{"compound": "Ru2SeS3", "space_group": "P2_1", "system": "(010) surface, outermost layer SeS, subsurface 2 Ru, from the bulk band edges", "method": "HSE06 hybrid DFT", "ionization potential [eV]": 5.82}
{"compound": "Ba3CaSn2", "space_group": "Ibam", "system": "(010) surface, ending in Ba over Sn, from the bulk band edges", "method": "r2SCAN meta-GGA", "ionization potential [eV]": 1.99}
{"compound": "Sn2Sr5P6", "space_group": "Pbam", "system": "(100) surface, outermost layer half a plane of Sr, subsurface P, from the bulk band edges", "method": "r2SCAN+rVV10", "ionization potential [eV]": 2.97}
{"compound": "beta-BaP2O6", "system": "(001) surface, outermost layer O, subsurface O and P, from the bulk band edges", "method": "HSE06 hybrid DFT", "ionization potential [eV]": 8.52}
{"compound": "CuLaOS", "space_group": "P4/nmm", "system": "(101) surface, outermost layer S, subsurface CuO, from the bulk band edges", "method": "HSE06 hybrid DFT", "ionization potential [eV]": 5.07}
{"compound": "double perovskite Ca3TeO6", "system": "(010) surface, outermost layer O, subsurface O and CaO, from the bulk band edges", "method": "r2SCAN meta-GGA", "ionization potential [eV]": 6.71}
{"compound": "Ca2Ge3O8", "space_group": "C2/m", "system": "(110) surface, ending in O over O and CaGe, from the bulk band edges", "method": "HSE06 hybrid DFT", "ionization potential [eV]": 8.09}
{"compound": "Pt2SrS4", "space_group": "P2_1/m", "system": "(100) surface, outermost layer S, subsurface S and 2 Pt, from the bulk band edges", "method": "r2SCAN meta-GGA", "ionization potential [eV]": 6.00}
{"compound": "SrBiO3", "space_group": "P21/c", "system": "(001) surface, ending in 2 O over 2 Bi, from the bulk band edges", "method": "r2SCAN meta-GGA", "ionization potential [eV]": 4.89}
{"compound": "Zn3MgO4", "space_group": "Cm", "system": "(11-1) surface, outermost layer Zn2O2, subsurface MgZnO2, from the bulk band edges", "method": "HSE06 hybrid DFT", "ionization potential [eV]": 7.14}
{"compound": "Sr6SnO8", "space_group": "Fm-3m", "system": "(100) surface, ending in O over Sr4O2, from the bulk band edges", "method": "r2SCAN meta-GGA", "ionization potential [eV]": 4.11}
{"compound": "ZnB9N", "space_group": "R-3m", "system": "(0001) surface, outermost layer Zn, subsurface 3 B, from the bulk band edges", "method": "r2SCAN meta-GGA", "ionization potential [eV]": 5.02}
{"compound": "CuLa3O2S3", "space_group": "Pnma", "system": "(013) surface, outermost layer O, subsurface CuO, from the bulk band edges", "method": "r2SCAN meta-GGA", "ionization potential [eV]": 3.73}
{"compound": "SnGe3Te4", "space_group": "Pmn21", "system": "(010) surface, ending in 2 Ge over SnTe4, from the bulk band edges", "method": "HSE06 hybrid DFT", "ionization potential [eV]": 4.30}
{"compound": "ZnGd2O4", "space_group": "C2/m", "system": "(311) surface, outermost layer half a plane of Gd2ZnO, subsurface half a plane of O, half a plane of O, half a plane of Gd2ZnO and Gd2ZnO, from the bulk band edges", "method": "r2SCAN meta-GGA", "ionization potential [eV]": 5.25}
{"compound": "Cu2Mg2Sr3Sb4", "space_group": "P-3m1", "system": "(10-11) surface, outermost layer Cu, subsurface Sb, Sr, Mg and Sb, from the bulk band edges", "method": "r2SCAN+rVV10", "ionization potential [eV]": 3.44}